First-principles data

1. AuSn [Fm-3m]: HSE06 E$_{f}$ -0.04 eV per atom; vs measured: AuSn (hexagonal, P63/mmc): formation enthalpy -30.5 kJ/mol, or -0.158 eV/atom (298 K)
2. CuAsO$_{4}$ [I$\bar{4}$, No. 82]: r2SCAN (remark: doubtful: two programs disagree under PBEsol) E$_{f}$ -0.91 eV per atom
3. CuPt2Si [C2/m]: MACE-MPA-0 (machine-learned potential) (remark: doubtful: it relaxed to a cell whose proportions differ from the given one's by over 8%) E$_{f}$ -0.42 eV per atom
4. La2PdZnO6 [R-3]: MACE-MPA-0+D3(BJ) (machine-learned potential) E$_{f}$ -2.38 eV per atom
5. Nb4Ni4SiGe3 [I4mm]: r2SCAN E$_{f}$ -0.54 eV per atom
6. ordered AuAlS$_{1.5}$Se$_{0.5}$ [C2, No. 5]: PBEsol E$_{f}$ -0.58 eV per atom
7. Ga2Te4S [C2/m]: SevenNet-0+D3(BJ) (machine-learned potential) E$_{f}$ -0.15 eV per atom
8. ordered In$_{0.25}$Ga$_{0.75}$As [Pm, No. 6]: HSE06 E$_{f}$ -0.41 eV per atom